DFT results

cubic ordered Mo$_3$Ga$_{0.5}$Al$_{0.5}$ (Pm$\bar{3}$), neutral Ga vacancy, vs. pure elements, 32 atoms/cell | DFT-PBEsol | defect formation energy: 3.8 eV
tetragonal tritin tetroxide (Sn$_3$O$_4$) (P4$_2$/mbc) | DFT-PBE | hole mass (harmonic mean over directions): 1.036 m_e
CaF2 (Pmc21) | vdW-DF-cx (remark: doubtful: it includes the strain energy of another functional's geometry) | energy of formation: -3.8 eV/atom; vs experiment: CaF2 (fluorite, Fm-3m): formation enthalpy -1219.6 kJ/mol, or -4.2134 eV/atom (298 K)
hexagonal Mo$_3$CrN$_4$ (P$\bar{6}$m2) | PET-OMat-S (machine-learned potential) | volume: 10 Å³/atom
Y4AsO4Cl (P2/m), N substituting for O (site 1 of 2), 12.5% N | DFT-PBE | calculated gap between filled and empty levels: 0.000 eV
Pt2Te3 (C2/m) | PBE+D3(BJ) | lattice constant a: 6.960 Å | lattice constant b: 4.018 Å | lattice constant c: 16.81 Å
monoclinic ordered Hf$_{0.75}$Zr$_{0.25}$S$_2$ (C2/m), neutral S vacancy (site 3 of 4), vs. pure elements, 24 atoms/cell | DFT-PBE (remark: doubtful: it includes the strain energy of another functional's geometry) | defect formation energy: 3.8 eV
wurtzite aluminum nitride (10$\bar{1}$0), film thickness 5.4 Å | PBE0@PBE | calculated smallest direct gap: 4.636 eV; vs experiment: bulk AlN (P63mc): band gap 6.1 eV (direct)